Computed values

We ran revTPSS on neutral selenium on the sulfur site (Se_{S}) (next to 1 Ta and 2 W) in W3TaS4Se4 [Pmm2] (vs. pure elements, 24 atoms/cell) (remark: doubtful: it includes the strain energy of another functional's geometry) and found that its energy of formation is 0.37 eV.
When the Zn4Ag (001) surface [Immm] (film thickness 13.6 Å) is calculated with OFR2, the calculated band gap Eg is 0.00 eV.
When Ge3C2 [Imm2] is calculated with AM05, the calculated band gap Eg is 0.00 eV.
When neutral titanium on the aluminum site (Ti_{Al}) (next to 8 Al, 2 Ti and 2 W) in Al12WNb2Ti [Cmm2] (48-atom simulation cell) is calculated with r2SCAN meta-GGA, the average outward breathing displacement of the defect's nearest neighbours is -0.007 Å and the maximum host-atom displacement Δr_max is 0.051 Å.
We ran HSE06 hybrid DFT on neutral interstitial carbon (C_{i}) in Sn2AgPd9 [P4/mmm] (24-atom simulation cell) and found that its DOS within ~0.4 eV of EF is 0.305 states/eV per atom.
When Mo2Sb3 [C2/m] is calculated with r2SCAN+rVV10 (remark: doubtful: the average over energy may be far from the value at the Fermi level itself, and can even change the other way), the DOS within ~0.4 eV of EF is 0.452 states/eV per atom.
When the (11-20) surface of Al2B2P3Sb [R3m] (7.3 Å film) is calculated with HSE06 hybrid DFT, the ionisation energy is 5.47 eV.
When Sn6InRh4 [I-42m] is calculated with MACE-MPA-0 (machine-learned potential) (remark: without LO-TO splitting), the highest phonon wavenumber at q = 0 (without LO–TO splitting) is 223 cm⁻¹.
We ran HSE06 hybrid DFT on manganese-site iron (Fe_{Mn}) in MnI4 [P-1] (1 out of 6) (remark: doubtful) and found that its calculated energy gap between occupied and unoccupied states is 0.110 eV.
We ran HSE06 hybrid DFT on the (11-20) surface of HfTe [P-6m2] (11.1 Å film) (remark: doubtful: it includes the strain energy of another functional's geometry) and found that its E_surf is 1.16 J/m².
When TiSnNbS6 [Cm] is calculated with vdW-DF-cx, the DOS within ~0.4 eV of EF is 0.358 states/eV per atom.
When SnAl2Br6 [R3] is calculated with r2SCAN+D3(BJ), the hole effective mass (harmonic mean over directions) is 1.108 m_e.
We ran DFT-LDA on RbNaCd2Bi2 [P4mm] and found that its V/N is 31.4 Å3/atom.
We ran r2SCAN+D3(BJ) on a sheet of ZnS2C2O6F6 [R-3] (1 layer) and found that its hole effective mass (harmonic mean over directions) is 1.780 m_e.
When Zn2Ir3La [P6/mmm] is calculated with N12, the DOS within ~0.4 eV of EF is 0.859 states/eV per atom.
We ran r2SCAN meta-GGA on Ga4SrBaTe8 [C222] and found that its K0 is 24 GPa.